| crystal | space group | theory | Abbe number |
|---|---|---|---|
| SrPd₂F₈ | C2/m | r2SCAN shifted to the HSE06 gap | 6.7 |
| KClF | I4/mmm | r2SCAN shifted to the HSE06 gap | 25 |
| C₂₂H₃₀O₄S₂Si₂ | P1̄ | r2SCAN+rVV10 shifted to the HSE06 gap | 7.9 |
| RbBrCl | I4/mmm | r2SCAN+rVV10 shifted to the HSE06 gap | 7.2 |
| C₄H₁₀N₈O₆Sr | P1̄ | r2SCAN+rVV10 shifted to the HSE06 gap | 10 |
| Ca(N₃)₂·2H₂O | P2₁/c | r2SCAN+rVV10 shifted to the HSE06 gap | 32 |
| CsIBr₂ | R3̄m | r2SCAN+rVV10 shifted to the HSE06 gap | 13 |
| C₁₂H₁₁BrN₂O₂S | P1̄ | r2SCAN+rVV10 shifted to the HSE06 gap | 4.7 |